{"formula": "F-precovered Ru(0001) (11.8 F per nm²) with adsorbed CH3CHOH", "case": "slab cell with a surface area of 1.02 nm²", "xc": "rev-vdW-DF2", "remark": "includes a transfer of charge that depends on the cell, and is probably overstated", "d_max(C-H) within the adsorbate [Å]": 1.10, "adsorbate C–C bond length [Å]": 1.46, "carbon–oxygen bond length in the adsorbate [Å]": 1.26, "oxygen–hydrogen bond length in the adsorbate [Å]": 1.06}
{"formula": "three-coordinated Si defect (2 × Si, 1 × O neighbors) near the interface of Si(001) with Al2O3", "case": "0.6 Å into the Si from interface 1, the upper (001) face of Si against Al2O3, total charge 0, reaction: among the atoms of Si-H + HCl, a step that breaks Si-H and O-H and forms Si-Cl, Al-O and H-H", "xc": "r2SCAN+rVV10 + transition-state theory with a kT/h prefactor", "remark": "one path at one site in one model; a more direct path may be much lower; the products have a lower arrangement; not checked against measurements", "log10 k_−1 (k_−1 in s⁻¹, reverse step, ZPE-corrected) at 125 °C": 5.0, "log10 k_−1 (k_−1 in s⁻¹, reverse step, ZPE-corrected) at 400 °C": 8.5}
{"formula": "2 H at a regular C–C bond near the interface of SiO2 on polar-faced 4H-SiC [model 4]", "case": "interface 1 (SiO2 on the silicon face, (0001), of 4H-SiC), 1.1 Å into the 4H-SiC", "xc": "HISS", "remark": "one site in one model; one charge is only metastable; the same calculation in HSE06 missed its lab check", "trap energy ET − EV for the 0/-1 transition, with EV of 4H-SiC [eV]": 4.94}
{"formula": "cubic GaAs", "case": "H–B complex (H(i)–B(Ga)), charge 0, spin 1/2, about C3v symmetry, nucleus: Ga with 4 As at 2.45 to 2.46 Å, 10.49 Å from the atom with the most spin, mean of 3 alike", "xc": "PBEsol on HSE06 geometries", "∫(ρ↑ − ρ↓) dV over the atom's Voronoi cell [electrons]": 0.002}
{"formula": "[Co(C3H4N2)2(H2O)4]³⁺ dissolved in water", "case": "octahedral, singlet, ligand bound by 2 ring N, protonated at ring N ×2; ligand, in any protonation state: imidazole", "xc": "B3LYP-D4/C-PCM with 12 explicit outer waters", "mean length of the bonds between Co and the ligand's endocyclic N [Å]": 1.909, "mean Co–O(water) bond distance [Å]": 1.943, "number of hydrogen bonds donated to outer-sphere water molecules": 8, "number of hydrogen bonds accepted from outer-sphere water molecules": 1}
{"formula": "B on W's site in amorphous Ni55W45", "case": "mean over sites", "xc": "PBEsol on r2SCAN geometries", "remark": "not checked against measurements; a learned potential made the glass; only 1 site gave a value", "substitutional defect formation energy (bulk B and bulk W reservoirs) [eV]": 0.86}
{"formula": "reaction Mo(N(CH3)2)4* → Mo(CH3NCH2)(N(CH3)2)3* + H* on Mo(321) precovered with 10.8 H per nm²", "case": "slab cell with a surface area of 1.67 nm²", "xc": "harmonic transition-state theory on RPBE//rev-vdW-DF2", "remark": "the barrier may be too low, as DFT didn't follow the whole path; may be too fast, as any rise to the separated fragments isn't counted; the reactant is unbound in this method, so this means little", "decadic logarithm of the forward rate coefficient in s⁻¹ at 200 °C": 6.4, "decadic logarithm of the forward rate coefficient in s⁻¹ at 300 °C": 7.4, "decadic logarithm of the forward rate coefficient in s⁻¹ at 400 °C": 8.2}
{"formula": "cubic ZnS", "sg": "F-43m", "case": "Ag interstitial at the perfect screw dislocation, Burgers vector 1/2⟨110⟩, line along ⟨110⟩, core structure: shuffle set, in the middle of a six-membered ring, one defect per 15.2 Å of line", "xc": "dielectric-dependent r2SCAN hybrid on r2SCAN geometries", "remark": "the same calculation in r2SCAN missed its lab check in Si; the core shifts or is rebuilt, so it depends on the defects' spacing", "defect–dislocation binding energy for q = +1, positive for attraction [eV]": 1.28}
{"formula": "interfacial Ru in the Ir(111)/Si3N4(0001) coincidence interface (beta polymorph of Si3N4)", "case": "1.60 nm² of interface per solute atom, surface cell ratio 25:3, relative rotation 30°, residual Si3N4 strain 3.2% / 3.2%", "xc": "r²SCAN", "remark": "this method missed its lab check; an idealized interface, with no sites tried inside the Si3N4; the fracture surfaces are metastable; includes a transfer of charge that parted faces wouldn't have", "Δ(2γ_int) per solute atom in the Rice-Wang model, solute on the Si3N4 fracture surface (negative = embrittling) [eV]": 1.80, "solute effect on work of separation, ΔW_sep per unit area, solute on the Si3N4 cleavage surface [J/m²]": 0.18}
{"formula": "hydroxylated α-Al2O3(0001) slab bearing 15.3 bridging OH per square nanometer of surface", "case": "band of the symmetric Hf-O stretch of O bonded to two Al and Hf (mixed with the skeletal bend at Al bonded to six O; symmetric Al-O stretch of O bonded to two Al and Hf; one mode per cell) at the reacting site after the step O-H* + (O)2HfCl2* → (O)3HfCl* + HCl (earlier: HfCl4 binds at O-H and loses Cl as HCl, then the grafted group loses Cl as HCl to another O-H), 1.4 nm² per periodic cell", "xc": "rev-vdW-DF2", "remark": "such values missed their lab check in r2SCAN+rVV10; the product may have lower forms", "wave number (harmonic) [cm-1]": 869}
{"formula": "aqueous Si-O scission with H3PO4 as the etching species (Si(OSiH3)(OH)2-OSiH3 cluster for SiO2)", "case": "with 3 extra explicit water molecules and 1 M etchant, via an associative route", "xc": "PBE0-D3(BJ)/SMD//B3LYP-D4", "remark": "this method missed its lab check", "ΔG‡(TS1) vs. separated reactants (Si–O formation + H transfer, 25 °C) [kJ/mol]": 53.6}
{"formula": "tetragonal GeO2", "case": "Ru dopant on a Ge site (Ru(Ge)), charge +1, spin 3/2, about D2h symmetry, nucleus: O with 3 Ge at 1.87 to 1.92 Å, 4.41 Å from the atom with the most spin, mean of 8 alike", "xc": "PBEsol on HSE06 geometries", "remark": "not a gapped ground state in this method", "isotropic hyperfine interaction with the oxygen-17 nucleus [MHz]": -0.35, "¹⁷O anisotropic HFCC A_aniso (A∥ = A_iso + 2A_aniso) [MHz]": -0.44, "CQ(¹⁷O) [MHz]": 7.69, "∫(ρ↑ − ρ↓) dV over the atom's Voronoi cell [electrons]": 0.006}